HT-TiPtGe in Pnma was studied in PET-MAD-S 1.6 (machine-learned potential), where its shear modulus (Hill average) equals 68.00 GPa, its Young's modulus (Hill average) equals 180.0 GPa, its Poisson's ratio (Hill average) equals 0.324, its longitudinal speed of sound in a polycrystal equals 4.833 km/s, its transverse speed of sound in a polycrystal equals 2.467 km/s and its elastic Debye temperature equals 329.1 K. ordered In$_{0.75}$Ga$_{0.25}$Se in Cm was studied in PET-OMAD-S+D3(BJ) (machine-learned potential), where its shear modulus (Hill average) equals 17.08 GPa, its Young's modulus (Hill average) equals 44.14 GPa and its Poisson's ratio (Hill average) equals 0.292. Hf$_{4}$Zr$_{3}$ScAl$_{12}$ in P1 was studied in PET-OMat-S (machine-learned potential), where its shear modulus (Hill average) equals 67.32 GPa, its Young's modulus (Hill average) equals 166.6 GPa, its highest zone-centre vibration of the computed cell equals 381.4 cm⁻¹, its energy of mixing from HfZrAl3 and HfScAl3 in the C2 structure equals 1.252 meV/atom, its Poisson's ratio (Hill average) equals 0.237 and its longitudinal speed of sound in a polycrystal equals 5.678 km/s. Within PET-OMat-S (machine-learned potential), MgZn3Se2TeS in Cm is found to have a shear modulus (Hill average) of 22.84 GPa, a Young's modulus (Hill average) of 59.56 GPa, a highest zone-centre vibration of the computed cell of 315.3 cm⁻¹, an energy of mixing from MgZn3Se2Te2 and MgZn3Se2S2 in the Cmm2 structure of 15.27 meV/atom, a Poisson's ratio (Hill average) of 0.304 and a longitudinal speed of sound in a polycrystal of 4.261 km/s. Within PET-OMat-S (machine-learned potential), Ta$_{6}$Mo$_{3}$W$_{2}$Co in Immm is found to have a shear modulus (Hill average) of 79.34 GPa, a Young's modulus (Hill average) of 212.8 GPa, a highest zone-centre vibration of the computed cell of 229.2 cm⁻¹, an energy of mixing from Ta6Mo5Co and Ta6W5Co in the Immm structure of 4.633 meV/atom, a Poisson's ratio (Hill average) of 0.341 and a longitudinal speed of sound in a polycrystal of 4.677 km/s. Cr5WOs2S8 in P1 was studied in MACE-MPA-0 (machine-learned potential), where its shear modulus (Hill average) equals 35.96 GPa, its Young's modulus (Hill average) equals 96.88 GPa, its highest zone-centre vibration of the computed cell equals 364.1 cm⁻¹, its Poisson's ratio (Hill average) equals 0.347, its longitudinal speed of sound in a polycrystal equals 4.437 km/s and its transverse speed of sound in a polycrystal equals 2.148 km/s. TiNiSi$_{2}$ in P4/nmm was studied in PET-OMat-S (machine-learned potential), where its shear modulus (Hill average) equals 93.55 GPa, its Young's modulus (Hill average) equals 228.4 GPa, its elastic constant C11 equals 241.4 GPa, its elastic constant C12 equals 116.1 GPa, its elastic constant C13 equals 79.17 GPa and its elastic constant C33 equals 205.5 GPa. Within SevenNet-0 (machine-learned potential), Li6AsSb in P-6m2 is found to have a shear modulus (Hill average) of 15.55 GPa, a Young's modulus (Hill average) of 39.94 GPa, an elastic constant C11 of 53.93 GPa, an elastic constant C12 of 26.41 GPa, an elastic constant C13 of 10.99 GPa and an elastic constant C33 of 72.55 GPa. Within PET-MAD-S 1.6 (machine-learned potential), ordered PdGe$_{0.5}$Si$_{0.5}$ in P4mm is found to have a shear modulus (Hill average) of 44.87 GPa, a Young's modulus (Hill average) of 120.4 GPa, an elastic constant C11 of 146.0 GPa, an elastic constant C12 of 115.0 GPa, an elastic constant C13 of 91.70 GPa and an elastic constant C33 of 272.7 GPa. Within EAM (force field), TiCoAl2 in R3m (remark: doubtful: it relaxed to a cell whose proportions differ from the given one's by over 8%) is found to have a shear modulus (Hill average) of 38.14 GPa, a Young's modulus (Hill average) of 100.4 GPa, an elastic constant C11 of 159.9 GPa, an elastic constant C12 of 73.02 GPa, an elastic constant C13 of 53.00 GPa and an elastic constant C33 of 144.2 GPa. HfPt$_{3}$S$_{8}$ in C2/m was studied in rVV10, where its shear modulus (Hill average) equals 23.52 GPa, its Young's modulus (Hill average) equals 59.76 GPa and its Poisson's ratio (Hill average) equals 0.270. FeRh2Pt in I-4m2 was studied in SevenNet-0 (machine-learned potential), where its shear modulus (Hill average) equals 61.83 GPa, its Young's modulus (Hill average) equals 169.3 GPa, its elastic constant C11 equals 255.0 GPa, its elastic constant C12 equals 190.5 GPa, its elastic constant C13 equals 194.3 GPa and its elastic constant C33 equals 280.2 GPa. Within r²SCAN, Cs$_{3}$Rb$_{2}$CuBi$_{2}$ in R$\bar{3}$m is found to have a shear modulus (Hill average) of 6.20 GPa, a Young's modulus (Hill average) of 16.16 GPa, an elastic constant C11 of 26.41 GPa, an elastic constant C12 of 10.07 GPa, an elastic constant C13 of 3.69 GPa and an elastic constant C33 of 35.38 GPa. Within PET-OMat-S (machine-learned potential), MnFe$_{4}$Ni$_{2}$Ga in Amm2 is found to have a shear modulus (Hill average) of 60.65 GPa, a Young's modulus (Hill average) of 163.5 GPa, a highest zone-centre vibration of the computed cell of 272.0 cm⁻¹, an energy of mixing from MnFe6Ga and MnNi6Ga in the P-6m2 structure of 5.492 meV/atom, a Poisson's ratio (Hill average) of 0.348 and a longitudinal speed of sound in a polycrystal of 5.587 km/s. La2YGa3N6 in C2 was studied in PET-OMAD-S (machine-learned potential), where its shear modulus (Hill average) equals 49.84 GPa, its Young's modulus (Hill average) equals 133.0 GPa, its highest zone-centre vibration of the computed cell equals 727.1 cm⁻¹, its energy of mixing from LaGaN2 and YGaN2 in the P3121 structure equals -0.672 meV/atom, its Poisson's ratio (Hill average) equals 0.335 and its longitudinal speed of sound in a polycrystal equals 5.645 km/s. Within GGA-PBEsol, scheelite-type SrWO$_{4}$ is found to have a shear modulus (Hill average) of 31.87 GPa, a Young's modulus (Hill average) of 83.25 GPa, an elastic constant C11 of 119.8 GPa, an elastic constant C12 of 64.64 GPa, an elastic constant C13 of 44.22 GPa and an elastic constant C33 of 104.6 GPa. ordered K$_{0.25}$Rb$_{0.75}$LiTe in I4mm was studied in r²SCAN, where its shear modulus (Hill average) equals 11.31 GPa, its Young's modulus (Hill average) equals 28.45 GPa, its energy of mixing from RbLiTe and KLiTe in the P4/nmm structure equals 2.179 meV/atom, its Poisson's ratio (Hill average) equals 0.258, its longitudinal speed of sound in a polycrystal equals 3.102 km/s and its transverse speed of sound in a polycrystal equals 1.772 km/s. Within PET-MAD-S 1.6 (machine-learned potential), Mg6SeS2Te3 in P31m is found to have a shear modulus (Hill average) of 16.87 GPa, a Young's modulus (Hill average) of 44.80 GPa, a highest zone-centre vibration of the computed cell of 338.1 cm⁻¹, an energy of mixing from Mg2SeTe and Mg2STe in the P3m1 structure of -1.107 meV/atom, a Poisson's ratio (Hill average) of 0.328 and a longitudinal speed of sound in a polycrystal of 4.487 km/s. ordered Zn$_{0.5}$Hg$_{0.5}$GePAs in P1 was studied in GGA-PBEsol, where its shear modulus (Hill average) equals 38.39 GPa, its Young's modulus (Hill average) equals 97.72 GPa, its highest zone-centre vibration of the computed cell equals 370.6 cm⁻¹, its energy of mixing from ZnGePAs and HgGePAs in the Cc structure equals 7.074 meV/atom, its Poisson's ratio (Hill average) equals 0.273 and its longitudinal speed of sound in a polycrystal equals 4.606 km/s. CsRb2Ag3As2 in R-3m was studied in r²SCAN, where its shear modulus (Hill average) equals 11.14 GPa, its Young's modulus (Hill average) equals 28.86 GPa, its elastic constant C11 equals 37.41 GPa, its elastic constant C12 equals 12.69 GPa, its elastic constant C13 equals 17.67 GPa and its elastic constant C33 equals 42.27 GPa. Within PET-OMAD-S (machine-learned potential), BaRhCu$_{2}$ in R$\bar{3}$m is found to have a shear modulus (Hill average) of 23.75 GPa, a Young's modulus (Hill average) of 63.84 GPa, an elastic constant C11 of 160.6 GPa, an elastic constant C12 of 78.11 GPa, an elastic constant C13 of 17.23 GPa and an elastic constant C33 of 103.5 GPa. Within MACE-MPA-0 (machine-learned potential), CoGa$_{2}$Al$_{6}$ in Immm is found to have a shear modulus (Hill average) of 28.57 GPa, a Young's modulus (Hill average) of 76.30 GPa, a Poisson's ratio (Hill average) of 0.336, a longitudinal speed of sound in a polycrystal of 5.448 km/s, a transverse speed of sound in a polycrystal of 2.711 km/s and an elastic Debye temperature of 351.5 K. Pt$_{8}$Sn in I4/mmm was studied in SevenNet-l3i5 (machine-learned potential), where its shear modulus (Hill average) equals 43.63 GPa, its Young's modulus (Hill average) equals 122.8 GPa, its elastic constant C11 equals 298.3 GPa, its elastic constant C12 equals 165.7 GPa, its elastic constant C13 equals 201.1 GPa and its elastic constant C33 equals 256.2 GPa. CuAg3Sb4S8 in Pm was studied in PET-MAD-S 1.6 (machine-learned potential), where its shear modulus (Hill average) equals 12.61 GPa, its Young's modulus (Hill average) equals 33.84 GPa, its highest zone-centre vibration of the computed cell equals 329.7 cm⁻¹, its energy of mixing from CuSbS2 and AgSbS2 in the Pnma structure equals 3.492 meV/atom, its Poisson's ratio (Hill average) equals 0.341 and its longitudinal speed of sound in a polycrystal equals 3.214 km/s.